Computed values

| formula | space group | case | method | remark | result |
|---|---|---|---|---|---|
| thermal ALD of TiSi2 on Si/Ti-terminated C54-TiSi2(131) (axes a < b < c) from TiF4, then SiH3N(CH3)2 | - | doses: 10 Pa for 2 s then 100 Pa for 10 s, with 5 s purges | a mean-field microkinetic model on r2SCAN+rVV10//rev-vdW-DF2 (worse than guessing on published processes) | this model missed its lab check; some by-products' volatility is assumed; saturation is unsure, as dense layers rebuild the surface; no growth of TiSi2, with solid SiC favoured; that may be false, as this functional puts deposition too far uphill | net growth per cycle (GPC) of Si at 100 °C 0.00 atoms/nm²; net growth per cycle (GPC) of Ti at 100 °C 0.00 atoms/nm²; net growth per cycle (GPC) of Si at 200 °C 0.00 atoms/nm²; net growth per cycle (GPC) of Ti at 200 °C 0.00 atoms/nm² |
| hexagonal gallium(III) nitride | - | scandium–manganese complex (Sc_Ga–Mn_Ga), charge +2, spin 1, about Cs symmetry, nucleus: Ga with 4 N at 1.92 to 2.04 Å, 3.21 Å from the atom with the most spin, mean of 2 alike | PBEsol on HSE06 geometries | - | ⁶⁹Ga quadrupole coupling constant 27.7 MHz; Voronoi spin population of the atom 0.010 electrons |
| α-cristobalite SiO2(101) with 4.9 single silanols per nm² | - | reaction O-H* + O-Ta(NMe2)4* → (O)2Ta(NMe2)3* + HNMe2 (later ligand exchange; following O-H* + Ta(NMe2)5 → O-Ta(NMe2)4* + HNMe2; the grafted Ta is bonded to one O of the surface), 1.63 nm² cell | rev-vdW-DF2//r2SCAN+rVV10 | not checked against measurements | energy of the separated products relative to the initial state -0.22 eV; ΔEr (to separated products, best site found) -0.29 eV; surface reaction energy before desorption of the gaseous product -0.71 eV; ΔE for desorption of the volatile product 0.49 eV |
| diamond cubic Si | Fd-3m | S on Si's site next to Sb on Si's site, charge 0, spin 1/2, about C3v symmetry, nucleus: Si with 4 Si at 2.36 Å, 4.46 Å from the atom with the most spin, mean of 3 alike | r2SCAN on HSE06 geometries | the cell is far too small for this state | Voronoi spin population of the atom 0.002 electrons |
| reaction Ir(MeCp)(cod)* → Ir(cyclo[C(CH2)CHCHCHCH])(cod)* + H* on Ir(111) precovered with 7.4 O per nm² | - | 1.61 nm² cell, cod: 1,5-cyclooctadiene | RPBE//rev-vdW-DF2 | includes a transfer of charge that depends on the cell, and is probably overstated; the reactant is unbound in this method, so this means little | barrier height from the adsorbed reactant to the transition state 1.65 eV |
| interstitial Y atom in a-SiOₓ (x = 1.5) | - | charge state +3, averaged over the lowest-energy site in each cell | r2SCAN | this method missed its lab check; the glass is a bond-switching model | minimum interatomic distance to Y 2.28 Å |
| GaSb:Ge (F-43m, N_Ge = 5.5×10²⁰ cm⁻³, 3.12% of Ga sites) | - | ordered doping with neutral centers, lattice parameters constrained to undoped r2SCAN+rVV10 values, excluding spin-orbit coupling | LAK on r2SCAN geometries | not checked against measurements | number of free electrons donated by each dopant atom 1 |
| isolated Sb adatom at a close-packed step edge of Pt(100) | - | - | transition-state theory on PBEsol with r2SCAN+rVV10's prefactor | the same calculation in r2SCAN+rVV10 missed its lab check on barriers | terrace diffusion hop rate per path at 25 °C 1.1e-08 s⁻¹; terrace diffusion hop rate per path at 100 °C 0.00014 s⁻¹; terrace diffusion hop rate per path at 250 °C 6.5 s⁻¹; terrace diffusion hop rate per path at 400 °C 2500 s⁻¹ |
| monoclinic zirconium oxide | - | titanium–lanthanum complex (Ti_Zr–La_Zr), charge -2, spin 1/2, about C1 symmetry, nucleus: Zr with 7 O at 2.05 to 2.32 Å, 3.55 Å from the atom with the most spin | r2SCAN on HSE06 geometries | hardly checked against measurements for such a metal; the isotropic part lacks core polarization; in a test radical the isotropic part was over 25% off the all-electron value | Zr-91 spin-dipolar hyperfine constant A_dip (A∥ = A_iso + 2A_dip) -0.28 MHz |
| corundum (aluminium oxide) | - | calcium incorporated on the aluminum sublattice, charge +2, spin 3/2, about C3 symmetry, nucleus: Al with 6 O at 1.80 to 2.04 Å, 2.0 Å from the atom with the most spin, mean of 3 alike | DD-PBE0 on HSE06 geometries | the ground state is unsure | ²⁷Al CQ 5.40 MHz; Voronoi spin population of the atom -0.008 electrons |
| HCOO on Rh(211) precovered with C5HF6O2 (hfac) at 1.7 per nm² | - | 1.78 nm² cell, hfac: hexafluoroacetylacetonate | optB88-vdW//rev-vdW-DF2 | the same calculation in rev-vdW-DF2 missed its lab check on clean surfaces; the layer has a lower arrangement that the search missed; the search may have missed a lower arrangement of the layer; the clean surface's cell may differ in width | ΔE_ads relative to the clean surface (positive = weaker adsorption) -0.06 eV |
| ordered Hf0.5Zr0.5O2 | No. 7 | tungsten–magnesium complex (W_Hf–Mg_Hf), polar orthorhombic phase, Hf and Zr in alternate (001) planes, charge 0, atom: W with 7 O at 1.79 to 2.22 Å, part of the defect | PBEsol ΔSCF on r2SCAN geometries | such values missed their lab check, which had only other elements | W 4f core-level binding energy shift relative to substitutional W on the Hf site in charge state +2 -0.37 eV |